[B2GP-PLYP-D3(BJ)//ωB97X-D3(BJ)] gas-phase dissociative ionization e⁻ + AlMe3(SMe2) → AlMe3⁺ + Me2S + 2 e⁻ (remark: not checked against measurements): thermochemical reaction threshold ΔE(0 K) = 9.59 eV
[PBE0-D3(BJ)//ωB97X-D3(BJ)] gas-phase dissociative electron attachment e⁻ + GaH(OEt) → Ga(OEt) + H⁻ (remark: not checked against measurements): thermochemical reaction threshold ΔE(0 K) = 0.47 eV
[ωB97M-V//ωB97X-D3(BJ)] electron-induced loss of a singly charged fluorine cation from gas-phase CFI leaving neutral CI and 2 free electrons: thermochemical reaction threshold ΔE(0 K) = 22.47 eV
[ωB97M-V//ωB97X-D3(BJ)] fragmentation of gaseous AlCl(NCO) into AlCl and NCO⁻ upon electron capture (remark: not checked against measurements): thermochemical reaction threshold ΔE(0 K) = -0.54 eV
[ωB97M-V//ωB97X-D3(BJ)] gas-phase EI fragmentation GaCl₂(OSiH₃) + e⁻ → [GaCl(OSiH₃)]⁺ + Cl + 2e⁻ (remark: not checked against measurements): thermochemical reaction threshold ΔE(0 K) = 12.00 eV
[CCSD(T)//ωB97X-D3(BJ)] the gas-phase dissociative electron attachment e⁻ + FeBr(CO) → Fe(CO)⁻ + Br (remark: not checked against measurements): thermochemical reaction threshold ΔE(0 K) = 3.17 eV
[PBE0-D3(BJ)//ωB97X-D3(BJ)] ionizing electron–SiF(OH) collision producing SiF + OH⁺ + 2e in the gas phase (remark: not checked against measurements): thermochemical reaction threshold ΔE(0 K) = 18.28 eV
[r2SCAN-D4//ωB97X-D3(BJ)] the gas-phase dissociative ionization e⁻ + SnMe(NH2) → SnMe + NH2⁺ + 2 e⁻ (remark: not checked against measurements): thermochemical reaction threshold ΔE(0 K) = 14.20 eV
[B2GP-PLYP-D3(BJ)//ωB97X-D3(BJ)] dissociative electron attachment to gas-phase TiOCl yielding TiO⁻ + Cl (remark: not checked against measurements): thermochemical reaction threshold ΔE(0 K) = 3.48 eV
[PBE0-D3(BJ)//ωB97X-D3(BJ)] the gas-phase dissociative ionization e⁻ + W(OMe)2 → W(OMe)⁺ + OCH3 + 2 e⁻ (remark: not checked against measurements; a ground state's spin is unsure): thermochemical reaction threshold ΔE(0 K) = 11.86 eV
[ωB97M-V//ωB97X-D3(BJ)] gas-phase dissociative ionization e⁻ + ZrCp2Cl → ZrCpCl⁺ + Cp + 2 e⁻ (remark: not checked against measurements): thermochemical reaction threshold ΔE(0 K) = 10.77 eV
[CCSD(T)//ωB97X-D3(BJ)] gas-phase dissociative electron attachment e⁻ + Hdmae → (CH3)2NCH2CH2⁻ + OH, parent molecule: 2-dimethylaminoethanol (remark: not checked against measurements): thermochemical reaction threshold ΔE(0 K) = 3.81 eV
[PBE0-D3(BJ)//ωB97X-D3(BJ)] the gas-phase ion-pair formation e⁻ + MgCpBr → MgBr⁺ + Cp⁻ + e⁻ (remark: not checked against measurements): thermochemical reaction threshold ΔE(0 K) = 9.44 eV
[B2GP-PLYP-D3(BJ)//ωB97X-D3(BJ)] the gas-phase dissociative electron attachment e⁻ + MoHCl4 → MoCl4 + H⁻ (remark: not checked against measurements): thermochemical reaction threshold ΔE(0 K) = 0.78 eV
[r2SCAN-D4//ωB97X-D3(BJ)] the gas-phase dissociative ionization e⁻ + NbOBr2 → NbOBr + Br⁺ + 2 e⁻ (remark: not checked against measurements): thermochemical reaction threshold ΔE(0 K) = 16.08 eV
[ωB97M-V//ωB97X-D3(BJ)] the gas-phase dissociative ionization e⁻ + RhCl2Br → RhCl2 + Br⁺ + 2 e⁻ (remark: not checked against measurements; a ground state's spin is unsure): thermochemical reaction threshold ΔE(0 K) = 13.13 eV
[ωB97M-V//ωB97X-D3(BJ)] dissociative electron attachment to gas-phase Zn(SiCl₃)Cl yielding Zn(SiCl₃)⁻ + Cl (remark: not checked against measurements): thermochemical reaction threshold ΔE(0 K) = 2.04 eV
[ωB97M-V//ωB97X-D3(BJ)] gas-phase dissociative ionization e⁻ + RhMe → Rh⁺ + CH3 + 2 e⁻ (remark: not checked against measurements; a ground state's spin is unsure; an atom's spin-orbit lowering may be too small): thermochemical reaction threshold ΔE(0 K) = 9.55 eV
[CCSD(T)//ωB97X-D3(BJ)] gas-phase dissociative ionization e⁻ + SnH3(iPr) → SnH3⁺ + iPr + 2 e⁻ (remark: not checked against measurements): thermochemical reaction threshold ΔE(0 K) = 10.26 eV
[r2SCAN-D4//ωB97X-D3(BJ)] fragmentation of gaseous Ni(OH)₂ into Ni(OH) and OH⁻ upon electron capture (remark: not checked against measurements): thermochemical reaction threshold ΔE(0 K) = 2.61 eV
[B2GP-PLYP-D3(BJ)//ωB97X-D3(BJ)] gas-phase dissociative ionization e⁻ + Zn(CH2Ph)Cl → Zn(CH2Ph) + Cl⁺ + 2 e⁻ (remark: not checked against measurements): thermochemical reaction threshold ΔE(0 K) = 17.38 eV
[PBE0-D3(BJ)//ωB97X-D3(BJ)] gas-phase dissociative ionization e⁻ + HfCpCl2 → HfCpCl + Cl⁺ + 2 e⁻ (remark: not checked against measurements; a ground state's spin is unsure): thermochemical reaction threshold ΔE(0 K) = 18.22 eV
[PBE0-D3(BJ)//ωB97X-D3(BJ)] the gas-phase ion-pair formation e⁻ + SnClI3 → SnI3⁺ + Cl⁻ + e⁻ (remark: not checked against measurements): thermochemical reaction threshold ΔE(0 K) = 7.51 eV
[PBE0-D3(BJ)//ωB97X-D3(BJ)] the gas-phase dissociative electron attachment e⁻ + GaF3(C2H4) → GaF2(C2H4)⁻ (as loosely held pieces) + F (remark: not checked against measurements): thermochemical reaction threshold ΔE(0 K) = 2.63 eV
[ωB97M-V//ωB97X-D3(BJ)] electron-induced loss of a singly charged fluorine cation from gas-phase CF₃CH₂OH leaving neutral CF₂CH₂OH and 2 free electrons, parent molecule: 2,2,2-trifluoroethanol: thermochemical reaction threshold ΔE(0 K) = 22.89 eV
[ωB97M-V//ωB97X-D3(BJ)] gas-phase ion-pair formation e⁻ + SiMe(NH2)2 → SiMe(NH2)⁺ + NH2⁻ + e⁻ (remark: not checked against measurements): thermochemical reaction threshold ΔE(0 K) = 9.94 eV
[r2SCAN-D4//ωB97X-D3(BJ)] the gas-phase dissociative electron attachment e⁻ + ZrCl3(Me-amd) → ZrCl3 + Me-amd⁻, Me-amd: N,N'-dimethylacetamidinato (remark: not checked against measurements): thermochemical reaction threshold ΔE(0 K) = 2.97 eV
[B2GP-PLYP-D3(BJ)//ωB97X-D3(BJ)] the gas-phase dissociative ionization e⁻ + AlCl3(PMe3) → AlCl3⁺ + PMe3 + 2 e⁻ (remark: not checked against measurements): thermochemical reaction threshold ΔE(0 K) = 13.04 eV
[B2GP-PLYP-D3(BJ)//ωB97X-D3(BJ)] the gas-phase dissociative electron attachment e⁻ + MoF4Cl2 → MoF3Cl2 + F⁻ (remark: not checked against measurements): thermochemical reaction threshold ΔE(0 K) = -0.02 eV
[CCSD(T)//ωB97X-D3(BJ)] gas-phase dissociative ionization e⁻ + SeH(SiMe3) → Se(SiMe3) + H⁺ + 2 e⁻ (remark: not checked against measurements): thermochemical reaction threshold ΔE(0 K) = 16.89 eV
[r2SCAN-D4//ωB97X-D3(BJ)] dissociative electron attachment to gas-phase AsH₂(SiH₃) yielding AsH(SiH₃)⁻ + H (remark: not checked against measurements): thermochemical reaction threshold ΔE(0 K) = 1.32 eV
[ωB97M-V//ωB97X-D3(BJ)] the gas-phase dissociative electron attachment e⁻ + GeH2(SiH3) → GeH2⁻ + SiH3 (remark: not checked against measurements): thermochemical reaction threshold ΔE(0 K) = 1.01 eV